Calculated properties

G0W0@ωB97X-D3(BJ)//ωB97X-D3(BJ) predicts that gaseous YCl3(thf) (name: trichloro(tetrahydrofuran)yttrium) (remark: not checked against measurements) has a binding energy of occupied level 7 (counted from the highest, with levels of like energy grouped) of 13.7 eV, a binding energy of occupied level 8 (counted from the highest, with levels of like energy grouped) of 14.1 eV, a binding energy of occupied level 9 (counted from the highest, with levels of like energy grouped) of 14.4 eV, a binding energy of occupied level 10 (counted from the highest, with levels of like energy grouped) of 15.7 eV, a binding energy of occupied level 11 (counted from the highest, with levels of like energy grouped) of 16.4 eV and a binding energy of occupied level 12 (counted from the highest, with levels of like energy grouped) of 16.6 eV. G0W0@ωB97X-D3(BJ)//ωB97X-D3(BJ) gives gaseous MoCl3(NCMe) (name: (acetonitrile)trichloromolybdenum) (remark: not checked against measurements) a binding energy of occupied level 7 (counted from the highest, with levels of like energy grouped) of 11.7 eV, a binding energy of occupied level 8 (counted from the highest, with levels of like energy grouped) of 12.0 eV, a binding energy of occupied level 9 (counted from the highest, with levels of like energy grouped) of 12.3 eV, a binding energy of occupied level 10 (counted from the highest, with levels of like energy grouped) of 12.7 eV, a binding energy of occupied level 11 (counted from the highest, with levels of like energy grouped) of 12.9 eV and a binding energy of occupied level 12 (counted from the highest, with levels of like energy grouped) of 14.4 eV. G0W0@ωB97X-D3(BJ)//ωB97X-D3(BJ) predicts that gaseous Mo(OMe)3 (name: trimethoxomolybdenum) (remark: not checked against measurements) has a binding energy of occupied level 7 (counted from the highest, with levels of like energy grouped) of 11.8 eV, a binding energy of occupied level 8 (counted from the highest, with levels of like energy grouped) of 15.0 eV, a binding energy of occupied level 9 (counted from the highest, with levels of like energy grouped) of 15.1 eV, a binding energy of occupied level 10 (counted from the highest, with levels of like energy grouped) of 15.4 eV, a binding energy of occupied level 11 (counted from the highest, with levels of like energy grouped) of 15.7 eV and a binding energy of occupied level 12 (counted from the highest, with levels of like energy grouped) of 21.9 eV. G0W0@ωB97X-D3(BJ)//ωB97X-D3(BJ) predicts that gaseous MoCp(CO) (name: carbonyl(cyclopentadienyl)molybdenum) (remark: not checked against measurements; a ground state's spin is unsure) has a binding energy of occupied level 7 (counted from the highest, with levels of like energy grouped) of 12.7 eV, a binding energy of occupied level 8 (counted from the highest, with levels of like energy grouped) of 13.3 eV, a binding energy of occupied level 9 (counted from the highest, with levels of like energy grouped) of 13.7 eV, a binding energy of occupied level 10 (counted from the highest, with levels of like energy grouped) of 13.8 eV, a binding energy of occupied level 11 (counted from the highest, with levels of like energy grouped) of 13.9 eV and a binding energy of occupied level 12 (counted from the highest, with levels of like energy grouped) of 14.0 eV.